According to r2SCAN, Ba6Au5As (space group Immm) has a calculated band gap of 0.00 eV.